{"compound": "bare Pt(111)", "system": "reaction [C2H4O]H* + MoO2Cl2 → [C2H4O]MoO2Cl* + HCl at a full inhibitor layer of ethanol (bound by EtOH → C2H5O* + ½ H2; 4.2 per nm²), 1.67 nm² cell, gas at 10 Pa", "method": "transition-state theory on optB88-vdW//r²SCAN+rVV10", "remark": "not checked against measurements; an unconfirmed saddle; the reference layer relaxed to a lower form; the separated products may be too high; with estimated vibrations", "log10 of the net rate per site in s⁻¹ at 250 °C, ignoring competing reactions": 0.7, "log10 of the net rate per site in s⁻¹ at 400 °C, ignoring competing reactions": 0.4, "log10 of the net rate per site in s⁻¹ at 550 °C, ignoring competing reactions": 0.3}
{"compound": "methylated amorphous SiO2 (a model of SiOCH), with 2.8 Si-CH3 and 1.4 OH per nm², carrying the product of Mo(CO)6 → Mo(CO)5* + CO", "system": "reaction Mo(CO)5* + H2 → Mo(CO)4(H2)* + CO, A = 1.45 nm², P = 10 Pa", "method": "transition-state theory on ωB97M-V//r²SCAN+rVV10", "remark": "not checked against measurements; one patch of a glass that a learned potential made; the ligand could probably leave far faster unaided; the slab may have a lower form", "log10 of the net rate per site in s⁻¹ at 150 °C, ignoring competing reactions": -7.8, "log10 of the net rate per site in s⁻¹ at 250 °C, ignoring competing reactions": -5.0, "log10 of the net rate per site in s⁻¹ at 350 °C, ignoring competing reactions": -3.1, "log10 of the net rate per site in s⁻¹ at 450 °C, ignoring competing reactions": -1.7}
{"compound": "a-HfO2 slab with 6.7 surface OH per nm²", "system": "reaction [C2H4S2]H* + Hf(NMe2)4 → [C2H4S2]Hf(NMe2)3* + HNMe2 (Hf(NMe2)4 = tetrakis(dimethylamido)hafnium) at a full inhibitor layer of 1,2-ethanedithiol (bound by ethanedithiol + OH* → C2H5S2* + H2O; 3.3 per nm²), A = 1.19 nm², P = 10 Pa", "method": "transition-state theory on ωB97M-V//r²SCAN+rVV10", "remark": "not checked against measurements; one patch of a glass that a learned potential made; with estimated vibrations", "log10 of the net rate per site in s⁻¹ at 150 °C, ignoring competing reactions": 1.7, "log10 of the net rate per site in s⁻¹ at 250 °C, ignoring competing reactions": 0.7, "log10 of the net rate per site in s⁻¹ at 350 °C, ignoring competing reactions": 0.0}
{"compound": "amorphous MoO3 with 4.1 OH per nm² (a model of molybdenum's native oxide), carrying the product of O-H* + Ru(acac)3 → O-Ru(acac)2* + Hacac", "system": "reaction Ru(acac)2* + H2 → RuH(acac)* + Hacac, A = 1.46 nm², P = 10 Pa", "method": "transition-state theory on r²SCAN+rVV10", "remark": "not checked against measurements; one patch of a glass that a learned potential made; the precursor's own reaction is doubtful", "log10 of the net rate per site in s⁻¹ at 150 °C, ignoring competing reactions": -14.6, "log10 of the net rate per site in s⁻¹ at 250 °C, ignoring competing reactions": -12.5, "log10 of the net rate per site in s⁻¹ at 350 °C, ignoring competing reactions": -9.7, "log10 of the net rate per site in s⁻¹ at 450 °C, ignoring competing reactions": -7.7}
{"compound": "TiN(111), with a full layer of O in the places of the next N, and H on one O in three, carrying the product of O-H* + CoCp(CO)2 → O-Co(CO)2* + CpH", "system": "reaction Co(CO)2* + H2 → Co(CO)(H2)* + CO, A = 0.93 nm², P = 10 Pa", "method": "transition-state theory on r²SCAN+rVV10", "remark": "not checked against measurements; includes a rearrangement of the surface; the precursor's own reaction is doubtful", "log10 of the net rate per site in s⁻¹ at 150 °C, ignoring competing reactions": -13.1, "log10 of the net rate per site in s⁻¹ at 250 °C, ignoring competing reactions": -10.0, "log10 of the net rate per site in s⁻¹ at 350 °C, ignoring competing reactions": -7.9, "log10 of the net rate per site in s⁻¹ at 450 °C, ignoring competing reactions": -6.4}
{"compound": "amorphous Si3N4 film surface with NH2 and NH site densities of 4.3 and 4.3 nm⁻², respectively", "system": "reaction N-H* + HfCp(NMe2)3 → N-Hf(NMe2)3* + CpH (HfCp(NMe2)3 = (cyclopentadienyl)tris(dimethylamido)hafnium), A = 1.16 nm², P = 10 Pa", "method": "transition-state theory on HSE06-D3(BJ)//r²SCAN+rVV10", "remark": "r2SCAN+rVV10 missed its lab check on sticking probabilities; a lower, reacted state exists; crowded by its periodic images; its edge-sharing tetrahedra may be unusually reactive; one patch of a glass that a learned potential made; the slab has a lower form; with estimated vibrations", "log10 of the net rate per site in s⁻¹ at 150 °C, ignoring competing reactions": -4.9, "log10 of the net rate per site in s⁻¹ at 250 °C, ignoring competing reactions": -4.8, "log10 of the net rate per site in s⁻¹ at 350 °C, ignoring competing reactions": -4.7, "log10 of the net rate per site in s⁻¹ at 450 °C, ignoring competing reactions": -4.6}
{"compound": "clean W(110) surface", "system": "reaction [C4H9S]* + Hf(NMe2)4 → NMe2* + [C4H9S]Hf(NMe2)3 (Hf(NMe2)4 = tetrakis(dimethylamido)hafnium) at a full inhibitor layer of butanethiol (bound by BuSH → C4H9S* + ½ H2; 6.1 per nm²), A = 1.48 nm², P = 10 Pa", "method": "transition-state theory on r²SCAN+rVV10", "remark": "not checked against measurements; an inhibitor lifts off the surface, over an unknown barrier; from a constrained structure, not a true saddle; the final products' energy is unknown; with estimated vibrations", "log10 of the net rate per site in s⁻¹ at 150 °C, ignoring competing reactions": -99.9, "log10 of the net rate per site in s⁻¹ at 250 °C, ignoring competing reactions": -82.1, "log10 of the net rate per site in s⁻¹ at 350 °C, ignoring competing reactions": -70.0}
{"compound": "a-Ta2O5 slab with 4.7 surface OH per nm²", "system": "reaction Ru(PhEt)(Et-chd) → RuC8H12* + C8H10* (and then C8H10 leaves to the gas; Ru(PhEt)(Et-chd) = (1-ethyl-1,4-cyclohexadiene)(ethylbenzene)ruthenium), A = 1.27 nm², P = 10 Pa", "method": "transition-state theory on rev-vdW-DF2//r²SCAN+rVV10", "remark": "this method missed its lab check on sticking probabilities; a lower path may exist; an upper limit; crowded by its periodic images; one patch of a glass that a learned potential made; the saddle may be that of another motion; the slab has a lower form", "log10 of the net rate per site in s⁻¹ at 150 °C, ignoring competing reactions": -7.5, "log10 of the net rate per site in s⁻¹ at 250 °C, ignoring competing reactions": -6.3, "log10 of the net rate per site in s⁻¹ at 350 °C, ignoring competing reactions": -5.4, "log10 of the net rate per site in s⁻¹ at 450 °C, ignoring competing reactions": -4.8}
{"compound": "clean Cu(100) surface", "system": "reaction Ru(EtCp)2 → C14H17Ru* + H* (by C-H scission; Ru(EtCp)2 = bis(ethylcyclopentadienyl)ruthenium) at a full inhibitor layer of butanethiol (bound by BuSH → C4H9S* + ½ H2; 5.9 per nm²), less one molecule per cell,, A = 1.01 nm², P = 10 Pa", "method": "transition-state theory on optB88-vdW//r²SCAN+rVV10", "remark": "not checked against measurements; a higher saddle may lie on the way; a surface atom is drawn up, over an unknown barrier; assumes that the H is carried off; crowded by its periodic images; the reference layer relaxed to a lower form; with estimated vibrations", "log10 of the net rate per site in s⁻¹ at 150 °C, ignoring competing reactions": -16.6, "log10 of the net rate per site in s⁻¹ at 250 °C, ignoring competing reactions": -13.6, "log10 of the net rate per site in s⁻¹ at 350 °C, ignoring competing reactions": -11.5}
{"compound": "Ru(0001), with a quarter layer of O in hcp hollows (2×2)", "system": "reaction HfCl4 → HfCl3* + Cl* at a full inhibitor layer of aniline (bound by aniline → C6H6N* + ½ H2; 4.0 per nm²), 1.76 nm² cell, gas at 10 Pa", "method": "transition-state theory on optB88-vdW//r²SCAN+rVV10", "remark": "not checked against measurements; an inhibitor lifts off the surface, over an unknown barrier; from a constrained structure, not a true saddle; includes a rearrangement of the surface; other bonds change too; the inhibitors move aside, over an unknown barrier; the product can fall back, so it assumes a further step that takes 1 s; the top may be a constrained point on the way into the layer; with estimated vibrations", "log10 of the net rate per site in s⁻¹ at 150 °C, ignoring competing reactions": -7.2, "log10 of the net rate per site in s⁻¹ at 250 °C, ignoring competing reactions": -6.3, "log10 of the net rate per site in s⁻¹ at 350 °C, ignoring competing reactions": -7.3}
{"compound": "bare (100) face of TiC", "system": "reaction Mo(CO)6 → Mo(CO)5* + CO*, A = 1.21 nm², P = 10 Pa", "method": "transition-state theory on rev-vdW-DF2//r²SCAN+rVV10", "remark": "this method missed its lab check on sticking probabilities; the product can fall back, so it assumes a further step that takes 1 s; the saddle may be that of another motion", "log10 of the net rate per site in s⁻¹ at 150 °C, ignoring competing reactions": -1.6, "log10 of the net rate per site in s⁻¹ at 250 °C, ignoring competing reactions": -4.5, "log10 of the net rate per site in s⁻¹ at 350 °C, ignoring competing reactions": -6.5, "log10 of the net rate per site in s⁻¹ at 450 °C, ignoring competing reactions": -7.9}
{"compound": "2×1 reconstruction of Si(100) with one OH and one H coadsorbed on each dimer and OH at the same end of every dimer in a row", "system": "reaction O-H* + Hf(MeCp)2Me(OMe) → O-Hf(MeCp)2(OMe)* + CH4 (Hf(MeCp)2Me(OMe) = methoxo(methyl)bis(methylcyclopentadienyl)hafnium), A = 1.18 nm², P = 10 Pa", "method": "transition-state theory on ωB97M-V//r²SCAN+rVV10", "remark": "r2SCAN+rVV10 missed its lab check on sticking probabilities; with estimated vibrations", "log10 of the net rate per site in s⁻¹ at 150 °C, ignoring competing reactions": 0.0, "log10 of the net rate per site in s⁻¹ at 250 °C, ignoring competing reactions": -1.1, "log10 of the net rate per site in s⁻¹ at 350 °C, ignoring competing reactions": -1.8, "log10 of the net rate per site in s⁻¹ at 450 °C, ignoring competing reactions": -2.3}
{"compound": "a-Al2O3 slab with 7.2 surface OH per nm²", "system": "reaction O-H* + MoO2Cl2 → O-MoO2Cl* + HCl at a full inhibitor layer of (dimethylamino)dimethyl(octyl)silane (bound by SiMe2(nOct)(NMe2) + H* → SiC10H23* + C2H7N; 2.7 per nm²), less one molecule per cell,, A = 1.11 nm², P = 10 Pa", "method": "transition-state theory on optB88-vdW//r²SCAN+rVV10", "remark": "not checked against measurements; from a constrained structure, not a true saddle; one patch of a glass that a learned potential made; the separated products may be too high; the slab has a lower form; the top may be a constrained point on the way into the layer; with estimated vibrations", "log10 of the net rate per site in s⁻¹ at 250 °C, ignoring competing reactions": 1.2, "log10 of the net rate per site in s⁻¹ at 400 °C, ignoring competing reactions": 0.4, "log10 of the net rate per site in s⁻¹ at 550 °C, ignoring competing reactions": -0.1}
{"compound": "bare NiSi(010), in the setting Pnma, whose b is the shortest axis", "system": "reaction Ru(EtCp)2 → Ru(EtCp)* + EtCp* (Ru(EtCp)2 = bis(ethylcyclopentadienyl)ruthenium), 1.13 nm² cell, gas at 10 Pa", "method": "transition-state theory on optB88-vdW//r²SCAN+rVV10", "remark": "r2SCAN+rVV10 missed its lab check on sticking probabilities; a higher saddle may lie on the way; crowded by its periodic images; the adsorbed molecule has a nearly broken bond; the slab has a lower form", "log10 of the net rate per site in s⁻¹ at 150 °C, ignoring competing reactions": 4.2, "log10 of the net rate per site in s⁻¹ at 250 °C, ignoring competing reactions": 4.1, "log10 of the net rate per site in s⁻¹ at 350 °C, ignoring competing reactions": 4.1, "log10 of the net rate per site in s⁻¹ at 450 °C, ignoring competing reactions": 4.1}
{"compound": "clean Ir(111) surface", "system": "reaction Hf(NMe2)4 → C8H23HfN4* + H* (by C-H scission; Hf(NMe2)4 = tetrakis(dimethylamido)hafnium) at a full inhibitor layer of (dimethylamino)trimethylsilane (bound by SiMe3(NMe2) → SiC5H14N* + ½ H2; 1.9 per nm²), less one molecule per cell,, A = 1.59 nm², P = 10 Pa", "method": "transition-state theory on optB88-vdW//r²SCAN+rVV10", "remark": "not checked against measurements; assumes that the H is carried off; with estimated vibrations", "log10 of the net rate per site in s⁻¹ at 150 °C, ignoring competing reactions": 2.2, "log10 of the net rate per site in s⁻¹ at 250 °C, ignoring competing reactions": 3.9, "log10 of the net rate per site in s⁻¹ at 350 °C, ignoring competing reactions": 4.0}
{"compound": "H-terminated Si0.5Ge0.5(100)-(2×1) (one H per dimer atom)", "system": "reaction Ge-H* + RuCp2 → Ge-Ru(C5H5)* + CpH (RuCp2 = bis(cyclopentadienyl)ruthenium), A = 1.22 nm², P = 10 Pa", "method": "transition-state theory on r²SCAN+rVV10", "remark": "this method missed its lab check on sticking probabilities; one random arrangement of the alloy; with estimated vibrations", "log10 of the net rate per site in s⁻¹ at 150 °C, ignoring competing reactions": -20.0, "log10 of the net rate per site in s⁻¹ at 250 °C, ignoring competing reactions": -15.3, "log10 of the net rate per site in s⁻¹ at 350 °C, ignoring competing reactions": -12.1, "log10 of the net rate per site in s⁻¹ at 450 °C, ignoring competing reactions": -9.8}